Simulation summary

crystal & case & theory & remark & result \\
\hline
N dangling bond bonded to two Si, close to the interface of Si$_{2}$N$_{2}$O on (001) Si & 0.9 Å into the amorphous Si2N2O from interface 1, total charge -1, reaction: N-H + H in a bond of the channel → bare N + H2 & r2SCAN + transition-state theory with a kT/h prefactor & one path at one site in one model; the bonds that change differ from those named; not checked against measurements & base-10 logarithm of the zero-point-corrected forward rate in s⁻¹ at 125 °C -3.3; base-10 logarithm of the zero-point-corrected forward rate in s⁻¹ at 400 °C 3.6; log10 k_−1 (k_−1 in s⁻¹, reverse step, ZPE-corrected) at 125 °C 2.1; log10 k_−1 (k_−1 in s⁻¹, reverse step, ZPE-corrected) at 400 °C 6.7 \\
Si$_{4}$O$_{5}$N$_{2}$/Si(001) & Si dangling bond (backed by three Si, a centre of the Pb family) near the interface, 0.9 Å into the Si from interface 1, total charge 0, reaction: Si-H → bare Si + H in a nearby bond & HSE06 + transition-state theory with a kT/h prefactor & one path at one site in one model; this method missed its lab check & base-10 logarithm of the zero-point-corrected forward rate in s⁻¹ at 125 °C -18.5; base-10 logarithm of the zero-point-corrected forward rate in s⁻¹ at 400 °C -5.4; log10 k_−1 (k_−1 in s⁻¹, reverse step, ZPE-corrected) at 125 °C 6.6; log10 k_−1 (k_−1 in s⁻¹, reverse step, ZPE-corrected) at 400 °C 9.4 \\
O vacancy near the interface of SiO$_{2}$ on both polar faces of 4H-SiC & 5.2 Å into the amorphous SiO2 from interface 1, the Si face, (0001), of 4H-SiC against SiO2, total charge 0, reaction: Si-Si + HF → Si-F + H-Si & r2SCAN+rVV10 + transition-state theory with a kT/h prefactor & one path at one site in one model; not checked against measurements & base-10 logarithm of the zero-point-corrected forward rate in s⁻¹ at 125 °C -3.8; base-10 logarithm of the zero-point-corrected forward rate in s⁻¹ at 400 °C 3.3; log10 k_−1 (k_−1 in s⁻¹, reverse step, ZPE-corrected) at 125 °C -33.3; log10 k_−1 (k_−1 in s⁻¹, reverse step, ZPE-corrected) at 400 °C -14.2 \\
SiO$_{2}$/Si(001) (model 2) & Si dangling bond (backed by three Si, a centre of the Pb family) near the interface, 1.1 Å into the Si from interface 1, total charge 0, reaction: Si• + H2 → Si-H + H & RPBE + transition-state theory with a kT/h prefactor & one path at one site in one model; the released atom ends up bonded, not free; the same calculation in HSE06 missed its lab check & base-10 logarithm of the zero-point-corrected forward rate in s⁻¹ at 125 °C 5.1; base-10 logarithm of the zero-point-corrected forward rate in s⁻¹ at 400 °C 8.5 \\
an O vacancy near the interface of monoclinic HfO2(001) on amorphous SiO2 & 5.9 Å into the monoclinic HfO2 from interface 1, total charge +2, reaction: H in the O vacancy + H on a nearby anion → the vacancy + H2 & HISS + transition-state theory with a kT/h prefactor & one path at one site in one model; the reactants have a lower arrangement; not checked against measurements & base-10 logarithm of the zero-point-corrected forward rate in s⁻¹ at 125 °C 0.7; base-10 logarithm of the zero-point-corrected forward rate in s⁻¹ at 400 °C 5.9 \\
regular O site near the interface between amorphous InGaZn$_{4}$O$_{7}$ and amorphous HfO$_{2}$ on top of it & 0.1 Å into the amorphous InGaZn4O7 from interface 2, total charge +1, reaction: O-H → H on another O, sought towards the channel's middle & HSE06 + transition-state theory with a kT/h prefactor & one path at one site in one model; not checked against measurements & base-10 logarithm of the zero-point-corrected forward rate in s⁻¹ at 125 °C 8.1; base-10 logarithm of the zero-point-corrected forward rate in s⁻¹ at 400 °C 10.3; log10 k_−1 (k_−1 in s⁻¹, reverse step, ZPE-corrected) at 125 °C 7.7; log10 k_−1 (k_−1 in s⁻¹, reverse step, ZPE-corrected) at 400 °C 10.0 \\
near-interfacial V_O in an amorphous Al$_{2}$O$_{3}$/InGa$_{3}$Zn$_{2}$O$_{8}$ bilayer, both layers amorphous & 1.3 Å into the amorphous Al2O3 from interface 2, total charge +2, reaction: H in the O vacancy + H on a nearby anion → the vacancy + H2 & r2SCAN + transition-state theory with a kT/h prefactor & one path at one site in one model; the reactants have a lower arrangement; not checked against measurements & base-10 logarithm of the zero-point-corrected forward rate in s⁻¹ at 125 °C 4.7; base-10 logarithm of the zero-point-corrected forward rate in s⁻¹ at 400 °C 8.3 \\
an In dangling bond (backed by two As and two O) near the interface of Al2O3 on In-terminated InAs(001) & 1.0 Å into the InAs from interface 1, the upper cation-terminated (001) face of InAs against Al2O3, total charge 0, reaction: In• + H2 → In-H + H & r2SCAN + transition-state theory with a kT/h prefactor & one path at one site in one model; the released atom ends up bonded, not free; may include a change elsewhere in the stack; a carrier stays in the bands, so the reacting atoms have another charge; not checked against measurements & base-10 logarithm of the zero-point-corrected forward rate in s⁻¹ at 125 °C -8.4; base-10 logarithm of the zero-point-corrected forward rate in s⁻¹ at 400 °C 0.5; log10 k_−1 (k_−1 in s⁻¹, reverse step, ZPE-corrected) at 125 °C 4.9; log10 k_−1 (k_−1 in s⁻¹, reverse step, ZPE-corrected) at 400 °C 8.4 \\